DFT results

When La3Te2S (space group I4/mmm) is calculated with r²SCAN+D3(BJ)-ATM, the Debye temperature from elastic constants is 231.3 K.
We ran PBE+D3(BJ) on Al2SbAs (space group P-4m2) and found that its Debye temperature from elastic constants is 323.6 K.
When La4Ag8MgIn3 (space group Pm-3m) is calculated with PET-MAD-S 1.6 (machine-learned potential), the Debye temperature from elastic constants is 117.9 K.
When Ge4TeSe3 (space group R3m) is calculated with MACE-MPA-0 (machine-learned potential), the Debye temperature from elastic constants is 188.2 K.
When Ag4TiS4 (space group I-42m) is calculated with DFT (PBEsol), the Debye temperature from elastic constants is 195.1 K.
When In3GaP4 (space group Amm2) is calculated with MACE-MPA-0 (machine-learned potential), the Debye temperature from elastic constants is 299.5 K.
When NaLiNb2O6 (space group R3) is calculated with PBEsol+D3(BJ)-ATM, the Debye temperature from elastic constants is 455.2 K.
We ran MACE-MPA-0 (machine-learned potential) on Y3LuHf8Zr4 (space group P-6m2) and found that its Debye temperature from elastic constants is 231.0 K.
When ThHfPd6 (space group P63/mmc) is calculated with MACE-MPA-0 (machine-learned potential), the Debye temperature from elastic constants is 287.0 K.
We ran MACE-MPA-0 (machine-learned potential) on Hf2ZrSnO8 (space group P1) and found that its Debye temperature from elastic constants is 469.4 K.
We ran MACE-MPA-0 (machine-learned potential) on zinc-blende SiC and found that its Debye temperature from elastic constants is 1065 K. Measurements on SiC (F-43m) find a Debye temperature of 1200 K (3C).
We ran PET-MAD-S 1.6 (machine-learned potential) on In2Ga2SbP3 (space group R3m) and found that its Debye temperature from elastic constants is 286.0 K.
We ran PET-OMat-S (machine-learned potential) on Sc3Al2N5 (space group Immm) and found that its Debye temperature from elastic constants is 913.1 K.
We ran DFT (LDA) on Al2In2AsSb3 (space group Amm2) (remark: doubtful) and found that its Debye temperature from elastic constants is 237.4 K.
When ScGaP2O8 (space group P-4) is calculated with DFT (PBEsol), the Debye temperature from elastic constants is 285.8 K.
We ran DFT (r2SCAN) on Ta3Fe (space group Fm-3m) and found that its Debye temperature from elastic constants is 279.4 K.
When Be6P2BiAs (space group Fmm2) is calculated with SevenNet-0 (machine-learned potential), the Debye temperature from elastic constants is 323.5 K.
When Zn3HgTe4 (space group P-43m) is calculated with PBEsol+D3(BJ)-ATM, the Debye temperature from elastic constants is 193.8 K.
We ran optB88-vdW on CsRb3H4 (space group Pm-3m) and found that its Debye temperature from elastic constants is 193.3 K.
We ran PET-OMAD-S (machine-learned potential) on SnSiGe2 (space group Cm) and found that its Debye temperature from elastic constants is 287.7 K.
We ran PET-OMAD-S+D3(BJ) (machine-learned potential) on In3Ga2P4As (space group Imm2) and found that its Debye temperature from elastic constants is 301.6 K.
We ran DFT (PBE) on VW2Ge2Si4 (space group Fmmm) and found that its Debye temperature from elastic constants is 558.9 K.
When InGa2Al2As5 (space group Imm2) is calculated with PET-OMAD-S (machine-learned potential), the Debye temperature from elastic constants is 302.1 K.
When Na4Br3Cl (space group Pm-3m) is calculated with MACE-MPA-0 (machine-learned potential), the Debye temperature from elastic constants is 228.4 K.
We ran MACE-MPA-0 (machine-learned potential) on TiSiN2O (space group Cm) and found that its Debye temperature from elastic constants is 605.5 K.
We ran MACE-MPA-0 (machine-learned potential) on Cd4Se3S (space group Pm-3m) and found that its Debye temperature from elastic constants is 241.4 K.
When WSiC2 (space group R3m) is calculated with DFT (PBE), the Debye temperature from elastic constants is 543.0 K.
When ScInN2 (space group P4/mmm) is calculated with LAK, the Debye temperature from elastic constants is 617.9 K.
When Na4MgTe2Cl2 (space group I4/mmm) is calculated with DFT (PBE), the Debye temperature from elastic constants is 229.1 K.
When HfTiGe2Si2 (space group F222) is calculated with DFT (PBEsol), the Debye temperature from elastic constants is 480.2 K.
We ran PET-OMat-S (machine-learned potential) on Sc3AlGa4S12 (space group R3) and found that its Debye temperature from elastic constants is 278.7 K.
When Li2CuAuO2 (space group Fmmm) is calculated with SevenNet-0 (machine-learned potential), the Debye temperature from elastic constants is 289.6 K.